Simulation summary

r2SCAN+SOC gives an intermetallic U₂W(100) slab (space group #139) (8.5 Å slab) (remark: doubtful: it includes the strain energy of another functional's geometry) a surface energy of 2.4 J/m².

HSE06 predicts that a SrSeO₃(001) slab (space group #11) (12.5 Å slab) has a surface energy of 0.2 J/m².

r2SCAN+rVV10 predicts that the (010) surface plane of hafnium chromium silicide (HfCrSi) (space group #62) (6.8 Å slab) (remark: doubtful: it includes the strain energy of another functional's geometry) has a surface energy of 2.9 J/m².

PBEsol gives an intermetallic Mg₅Pt₂(001) slab (space group #15) (3.7 Å slab) a surface energy of 1.1 J/m².

PBEsol gives the (11-20) surface of Ti2NbMoC4 (space group R-3m) (7.7 Å film) a surface energy of 3.5 J/m².

vdW-DF3-opt2 gives a MgCaSrAsSb(110) slab (space group #36) (8.7 Å slab) (remark: doubtful: it includes the strain energy of another functional's geometry) a surface energy of 1.0 J/m².

HSE06 predicts that the (010) surface of CoGa2 (space group Cmcm) (12.6 Å film) (remark: doubtful: it includes the strain energy of another functional's geometry) has a surface energy of 1.4 J/m².

r2SCAN+rVV10 gives an intermetallic TiMo₂Al(110) slab (space group #216) (6.6 Å slab) a surface energy of 2.5 J/m².

r²SCAN predicts that the (11-20) surface plane of potassium lutetium oxide (KLuO₂) (space group #194) (8.4 Å slab) has a surface energy of 1.2 J/m².

PBEsol gives the (101) surface of MnFe2Al3 (space group P4/mmm) (10.8 Å film) a surface energy of 2.5 J/m².

PBEsol predicts that the (001) surface of Ta4Mo (space group I4/mmm) (8.2 Å film) has a surface energy of 3.1 J/m².

r²SCAN predicts that an intermetallic TiAuAl(11-20) slab (space group #194) (6.6 Å slab) has a surface energy of 1.7 J/m².